Simulation summary

O-O-bond-conserving cleavage of the Si-N bond of Si(NH2)F2-N(SiH3)2 by anionic HO2⁻ in water (cluster model of silicon nitride), plus 3 explicit H2O, etchant conc. 1 M, proceeding associatively by PBE0-D3(BJ)/SMD//B3LYP-D4 (remark: this method missed its lab check; no saddle was found, so a constrained structure stands in for it) => ΔG_TS1 relative to the sum of the isolated reactants (Si–O bond making, T = 25 °C) 25.7 kJ mol⁻¹
Si–H bond scission by HF(aq) in the SiH(SiH3)(OH)–H cluster model of Si, plus 3 explicit H2O, etchant conc. 1 M, proceeding associatively by PBE0-D3(BJ)/SMD//B3LYP-D4 (remark: this method missed its lab check; in ωB97M-V/SMD it lies below a neighboring minimum, so is no barrier from that side) => Gibbs free energy of the first transition state (Si-F bond formation and 2 H transfers) relative to the separated reactants at 25 °C 54.8 kJ mol⁻¹
Si–Si bond of the Si cluster SiH2F–SiH3 oxidized by aqueous H2O2 in the presence of F⁻, 3 extra waters included explicitly, relative to the preassociated etchant at 1 M, multistep oxidation path by ωB97M-V/SMD//B3LYP-D4 (remark: this method missed its lab check; no saddle was found, so a constrained structure stands in for it) => ΔG_TS1 referenced to the separate reactants (Si–O bond making and H transfer, T = 25 °C) 39.1 kJ mol⁻¹
reaction of HBr with TaO(OH)2–OTaO(OH)2 (model compound for Ta2O5) that cleaves the Ta–O linkage in aqueous solution, 3 additional explicit water molecules, 1 M preassociated etchant, incoming ligand binds to the metal first by PBE0-D3(BJ)/SMD//B3LYP-D4 (remark: this method missed its lab check; includes the metal's uptake of water; the metal may hold too few waters; forms with a further bridge, which can be much lower, were left out) => ΔG_TS1 relative to the sum of the isolated reactants (Ta–Br bond making, T = 25 °C) -23.0 kJ mol⁻¹
NH3-aided B-O hydrolysis step in the aqueous etching of borosilicate glass (cluster model BF2-OSi(OH)3), plus 3 explicit H2O, etchant conc. 1 M, proceeding associatively by r²SCAN-D4/SMD//B3LYP-D4 (remark: this method missed its lab check; no saddle was found, so a constrained structure stands in for it; in ωB97M-V/SMD it lies below a neighboring minimum, so is no barrier from that side) => Gibbs free energy of the first transition state (B-O bond formation and 2 H transfers) relative to the separated reactants at 25 °C -4.3 kJ mol⁻¹
oxidation of the Si-H bond of SiH2(GeH3)-H (SiGe cluster model) by peracetic acid(aq) with HF(aq), 3 extra waters included explicitly, relative to the preassociated etchant at 1 M, multistep oxidation path by r²SCAN-D4/SMD//B3LYP-D4 (remark: this method missed its lab check; no saddle was found, so a constrained structure stands in for it; in ωB97M-V/SMD it lies below a neighboring minimum, so is no barrier from that side) => ΔG_TS1 referenced to the separate reactants (Si–O bond making and H transfer, T = 25 °C) 92.0 kJ mol⁻¹
silicon cluster Si(SiH3)F2-H: Si-H cleavage by aqueous OH⁻ with N(CH3)4⁺, extra explicit H2O: 3, etchant: 1 mol/L, preassociated, mechanism: associative by PBE0-D3(BJ)/SMD//B3LYP-D4 (remark: this method missed its lab check; no saddle was found, so a constrained structure stands in for it) => ΔG_TS1 referenced to the separate reactants (Si–O bond making and H transfer, T = 25 °C) 30.3 kJ mol⁻¹
oxidation of the Si–H bond in SiH2(OH)-H by H2O2 in aqueous solution, stepwise oxidation mechanism, 3 additional explicit waters, etchant concentration 1 mol/L by PBE0-D3(BJ)/SMD//B3LYP-D4 (remark: this method missed its lab check; in ωB97M-V/SMD it lies below a neighboring minimum, so is no barrier from that side) => Gibbs free energy of the first transition state (Si-O bond formation and 2 H transfers) relative to the separated reactants at 25 °C 67.3 kJ mol⁻¹
the aqueous cleavage of the Zr-O bond of Zr(OH)3-OZr(OH)3 (a cluster model of ZrO2) by two HF, 3 further explicit waters, etchant at 1 mol/L, its parts already together, a path on which the metal first binds the new group by PBE0-D3(BJ)/SMD//B3LYP-D4 (remark: this method missed its lab check; includes the metal's uptake of water; the metal may hold too few waters; forms with a further bridge, which can be much lower, were left out) => ΔG_TS1 relative to the sum of the isolated reactants (Zr–F bond making, T = 25 °C) -46.6 kJ mol⁻¹, ΔG(IM2) relative to isolated reactants (bond unbroken, new metal-bound group other than H₂O, T = 25 °C) -105.7 kJ mol⁻¹, G(TS3, Zr-F forming) − G(separated reactants) at 25 °C -66.5 kJ mol⁻¹, relative Gibbs energy of IM3 (bond unbroken, new non-aqua ligand on the metal center, separated reactants = 0, 25 °C) -148.6 kJ mol⁻¹
aqueous Nb-O scission with HF2⁻ as the etching species (NbO(OH)2-ONbO(OH)2 cluster for Nb2O5), explicit solvation by 3 further H2O, 1 mol dm⁻³ etchant, mechanism in which the metal first coordinates the new ligand by r²SCAN-D4/SMD//B3LYP-D4 (remark: this method missed its lab check; in ωB97M-V/SMD it lies below a neighboring minimum, so is no barrier from that side; includes the metal's uptake of water; the metal may hold too few waters; forms with a further bridge, which can be much lower, were left out) => ΔG_TS1 referenced to the separate reactants (Nb–F bond making and H transfer, T = 25 °C) -34.3 kJ mol⁻¹
Ge–N bond scission in GeF3-NHGe(OH)3 (oxidized Ge nitride surface cluster) by aqueous HF in the presence of H3O⁺, extra explicit H2O: 3, etchant: 1 mol/L, preassociated, mechanism: associative by ωB97M-V/SMD//B3LYP-D4 (remark: this method missed its lab check; in ωB97M-V/SMD it lies below a neighboring minimum, so is no barrier from that side) => ΔG_TS1 relative to the sum of the isolated reactants (Ge–O bond making, T = 25 °C) 26.9 kJ mol⁻¹
aqueous cleavage of the B-O bond of BF2-OSi(OH)3 (a cluster model of borosilicate glass) by HO2⁻ (keeping its O-O bond), plus 3 explicit H2O, etchant conc. 1 M, proceeding associatively by ωB97M-V/C-PCM//B3LYP-D4 (remark: this method missed its lab check; no saddle was found, so a constrained structure stands in for it) => Gibbs free energy of the first transition state (B-O bond formation and 2 H transfers) relative to the separated reactants at 25 °C -20.5 kJ mol⁻¹, ΔG(separated reactants → B-O cleavage TS3) at 25 °C -8.3 kJ mol⁻¹
aqueous-phase reaction of H3PO4, aided by H3O⁺, with the silicon nitride model compound Si(OH)3-NH2 to break the Si–N bond, extra explicit H2O: 3, etchant: 1 mol/L, preassociated, mechanism: associative by r²SCAN-D4/SMD//B3LYP-D4 (remark: this method missed its lab check) => ΔG_TS1 relative to the sum of the isolated reactants (Si–O bond making, T = 25 °C) -10.0 kJ mol⁻¹, Gibbs energy of the addition intermediate at 25 °C measured from the isolated reactants -38.2 kJ mol⁻¹, G_rel of transition state 2 (H transfer and Si–N bond rupture, 25 °C, zero at the isolated reactants) -14.9 kJ mol⁻¹, Gibbs free energy of the product complex relative to the separated reactants at 25 °C -89.2 kJ mol⁻¹
aqueous cleavage of the Ge-Ge bond of GeH2-Ge on an edge of a ten-atom cage cut from germanium and capped with H, as on a (100) face (a cluster model of germanium) by HF2⁻, with 3 extra water molecules treated explicitly, 1 mol L⁻¹ etchant, direct pathway involving no adduct by r²SCAN-D4/SMD//B3LYP-D4 (remark: this method missed its lab check; no saddle was found, so a constrained structure stands in for it) => ΔG_TS1 relative to infinitely separated reactants (Ge-F made, Ge-Ge broken, 2 H transferred), 25 °C 138.5 kJ mol⁻¹
Si-O bond rupture in the Si(CH2CH2CF3)(OH)2-OSiH3 model cluster by water in aqueous solution, representing a low-k film or a silane monolayer, associative route in pure H₂O, 3 explicit waters in addition to the reactants by PBE0-D3(BJ)/SMD//B3LYP-D4 (remark: this method missed its lab check; in ωB97M-V/SMD it lies below a neighboring minimum, so is no barrier from that side) => Gibbs free energy of the first transition state (Si-O bond formation and 2 H transfers) relative to the separated reactants at 25 °C 94.6 kJ mol⁻¹, G_rel of transition state 2 (H transfer and Si–O bond rupture, 25 °C, zero at the isolated reactants) 91.9 kJ mol⁻¹
reaction of HCl with Sc(OH)F(H2O)–OSc(OH)2(H2O) (model compound for Sc2O3) that cleaves the Sc–O linkage in aqueous solution, 3 additional explicit water molecules, 1 M preassociated etchant, incoming ligand binds to the metal first by PBE0-D3(BJ)/SMD//B3LYP-D4 (remark: this method missed its lab check; includes the metal's uptake of water; the metal may hold too few waters; forms with a further bridge, which can be much lower, were left out) => ΔG_TS1 relative to the sum of the isolated reactants (Sc–Cl bond making, T = 25 °C) -81.2 kJ mol⁻¹, ΔG(INT) relative to isolated reactants (bond unbroken, new metal-bound group other than H₂O, T = 25 °C) -113.7 kJ mol⁻¹, ΔG_TS2 relative to the free reactants (Sc-O breaking, T = 25 °C) -68.4 kJ mol⁻¹
wet-chemical oxidation by aqueous AcOOH of the Si-C bond of Si(OH)2F-CH2SiH3, a cluster representing SiC or SiCO, stepwise oxidation mechanism, 3 additional explicit waters, etchant concentration 1 mol/L by PBE0-D3(BJ)/SMD//B3LYP-D4 (remark: this method missed its lab check; in ωB97M-V/SMD it lies below a neighboring minimum, so is no barrier from that side) => ΔG_TS1 referenced to the separate reactants (Si–O bond making and H transfer, T = 25 °C) 59.9 kJ mol⁻¹
breaking of the Si-H bond of SiF3-H by HF2⁻ ions accompanied by NH4⁺ in aqueous solution, extra explicit H2O: 3, etchant: 1 mol/L, preassociated, mechanism: associative by r²SCAN-D4/SMD//B3LYP-D4 (remark: this method missed its lab check; no saddle was found, so a constrained structure stands in for it) => ΔG_TS1 referenced to the separate reactants (Si–O bond making and H transfer, T = 25 °C) 29.2 kJ mol⁻¹